DFT results

a-InGaZnO₄ at a low density of 5.53 g/cm³, O atom (bonded to 3 Ga; to 1 In and 3 Ga without the defect; 3.71 Å from the defect) at an O vacancy with one H 4.3 Å away (charge +1; as H on metal; the missing O was bonded to 3 Ga and 1 Zn; the metals nearest to the vacant site are Ga at 2.1 Å, Zn at 2.2 Å, Ga at 2.4 Å, Ga at 2.5 Å and Ga at 3.1 Å) by HSE06 on r²SCAN geometries (remark: such values missed their lab check; a learned potential made the glass; the structure isn't a minimum in HSE06) → ¹⁷O quadrupole coupling constant (C_Q) 4.87 MHz
the aqueous conversion of [TaO(C7H4O3)(OH)2(H2O)]⁻ (distorted octahedral, singlet, ligand bound by 1 carboxyl O and 1 phenolic O) to [TaO(C7H4O3)(OH)2]⁻ (square pyramidal, singlet, ligand bound by 1 carboxyl O and 1 phenolic O), balanced by liquid water; ligand, in any protonation state: salicylate by PBE0-D3(BJ)/SMD//B3LYP-D4 with no outer waters (remark: not checked against measurements) → Gibbs energy change under standard-state conditions at 25 °C 2.2 kJ/mol
Ge–Ge bond cleavage by water in the Ge cluster model GeH₂(GeH₃)-GeH₃ in the aqueous phase, direct reaction in pure water with 6 more waters included explicitly, no intermediate adduct by ωB97M-V/SMD//B3LYP-D4 (remark: this method missed its lab check; rough, as its top isn't a saddle; ωB97M-V's barriers for Ge and SiGe are far above those from measured etch rates) → Gibbs free energy barrier at 25 °C (largest rise from the reactants or any preceding minimum) 160.3 kJ/mol, log10 of the Eyring rate constant per bond (s⁻¹) in pure water at 25 °C -15.3
added Pb atom in a-SiN:H (H content 20 at.%), total charge +1, E_F halfway between the band edges, sample mean over cells with the metal at each cell's lowest-energy site by r²SCAN (remark: not checked against measurements; the glass is a bond-switching model; the guest binds to a flaw of the glass in some cells) → formation energy in the Pb-rich limit (bulk Pb reference) 2.14 eV, solution energy relative to an isolated Pb atom -0.67 eV
OH-terminated monoclinic HfO₂(001) (7.6 bridging OH nm⁻²), band of the Hf-Cl stretch of Cl bonded to Hf (the lower in wavenumber of 2 such; one mode per cell) at the reacting site before the step O-H* + O-HfCl3* → (O)2HfCl2* + HCl (earlier: HfCl4 binds at O-H and loses Cl as HCl; one surface proton had also moved), in-plane cell area of 1.1 nm² by PBEsol (remark: such values missed their lab check in r2SCAN+rVV10; less sure, as it couples to atoms that were held) → vibrational frequency in the harmonic approximation 306 1/cm
H-covered Si(110), reaction H* + H* → H2(g) (recombinative desorption) at two top atoms that face each other across a trough (Si-H and Ge-H), 1.25 nm² cell by HSE06-D3(BJ)//r²SCAN+rVV10 (remark: r2SCAN+rVV10 missed its lab check on barriers) → activation barrier 2.10 eV, energy barrier of the reverse surface reaction, from adsorbed products 0.09 eV
amorphous multicomponent oxide with In, Ga and Zn cations in a mole ratio of 3:1:1, O atom (bonded to 3 In at 2.09 to 2.17 Å), defect-free quenched configuration #6 by r²SCAN (remark: such values missed their lab check; a learned potential made the glass) → ¹⁷O quadrupole coupling constant (C_Q) 5.35 MHz, electric field gradient asymmetry parameter 0.48
monoclinic zirconium(IV) oxide, C_O-Hf_Zr, charge +1, spin 1/2, on the O site with 3 Zr at a mean 2.09 Å, about C1 symmetry, nucleus: Zr with 7 O at 2.04 to 2.29 Å, 3.15 Å from the atom with the most spin by PBEsol on HSE06 geometries (remark: the isotropic part is numerically unsure by about 3 MHz; the isotropic part lacks core polarization) → ⁹¹Zr isotropic hyperfine coupling constant -18.3 MHz
tantalum and nitrogen co-doped monoclinic Hf₀.₅Zr₀.₅O₂ (P21/c) with cation-site and anion-site dopant fractions of 12.5% and 6.25% respectively, fully relaxed, single Hf₁₄Zr₁₄Ta₄O₆₀N₄ SQS by HSE06 (remark: not checked against measurements) → ε_∞ (mean) 4.68
reaction Ru(EtCp)(dmpd)* → Ru(CH3C(CH)CHC(CH2)CH3)(EtCp)* + H* on Ru(0001) precovered with 7.5 CO per nm², 1.59 nm² cell, dmpd: 2,4-dimethylpentadienyl by harmonic transition-state theory on r²SCAN+rVV10//rev-vdW-DF2 (remark: the same calculation in rev-vdW-DF2 missed its lab check on clean surfaces' barriers; any barrier to entering the layer is left out; may be too fast, as any rise to the separated fragments isn't counted) → log10 of the reactive sticking probability at 300 °C, assuming no blocking by the layer 0.0
hexagonal TaN (tantalum(III) nitride) (P6̄m2, no. 187), I at a vacancy trap on the Ta sublattice, I with 6 N and 8 Ta neighbors, including Ta vacancy formation, chemical potentials from gaseous I2 for I and the pure element for Ta by r²SCAN+rVV10 on rescaled r²SCAN geometries (remark: not checked against measurements) → solution energy E_sol excluding zero-point energy 9.07 eV, solution energy including r2SCAN zero-point energy 9.09 eV
c-boron nitride, Mg_B-Hᵢ, charge +1, spin 1/2, about Cs symmetry, nucleus: N with 4 B at 1.55 to 1.57 Å, 2.36 Å from the atom with the most spin, mean of 2 alike by HSE06 (remark: probably depends on the cell's size) → ¹⁴N principal hyperfine coupling constant (smallest in magnitude) -0.29 MHz, intermediate-magnitude principal value of the ¹⁴N hyperfine tensor -0.34 MHz, ¹⁴N HFC tensor principal value of greatest magnitude 11.6 MHz, core-polarization contribution to the ¹⁴N isotropic hyperfine coupling constant -3.90 MHz
Pd in place of one Mo atom 4.0 Å below the stepped Mo(321) surface by rev-vdW-DF2 → h_Pd above the clean-surface top atomic plane -3.96 Å, off-center displacement of Pd 0.06 Å, d_min(Pd–Mo) 2.73 Å, net charge on palladium (Bader partitioning) -0.81 e, maximum host-atom displacement 0.09 Å
amorphous multicomponent oxide with In, Ga and Zn cations in a mole ratio of 2:1:3, O atom (bonded to 2 In and 1 Zn; 3.79 Å from the defect) at interstitial H (charge -1; as a hydroxyl; nearest metals Zn at 2.4 Å, Zn at 2.5 Å, Ga at 2.5 Å, In at 2.8 Å and Ga at 3.0 Å) by r²SCAN (remark: not checked against measurements; a learned potential made the glass; metals trap two of the electrons, and in HSE06 such forms are almost never as stable as charge +1; includes a lasting rearrangement of the glass; without the cell's charged background, about 0.2 eV higher per unit of positive charge; with the core hole its sign may differ) → initial-state contribution to the O 1s binding energy shift from the average over O atoms in the defect-free film -0.75 eV, initial-state ΔBE(O 1s) vs. the same atom without the defect 0.01 eV
alpha-gallium mononitride, In_Ga-Nᵢ, spin magnetic moments of 2 and 1 μB in charge states +1 and 0, respectively, metastable in charge state 0 by HSE06 (remark: the pair isn't bound at some charges) → ΔQ (+1/0) 3.42 amu^½ Å, max. atomic displacement, +1/0 0.46 Å
alpha-quartz SiO2 (P3221), C on O's site next to Zr on Si's site, charge +1, spin 1/2, about C1 symmetry, nucleus: O with 2 Si at 1.60 to 1.61 Å, 3.12 Å from the atom with the most spin by PBEsol on HSE06 geometries (remark: a lower, rearranged state exists) → isotropic part of the ¹⁷O hyperfine tensor -4.77 MHz, ¹⁷O anisotropic HFCC A_aniso (A∥ = A_iso + 2A_aniso) -1.11 MHz, eQV_zz/h at the ¹⁷O nucleus -5.05 MHz, spin-up minus spin-down electron count in the atom's Voronoi cell 0.011 electrons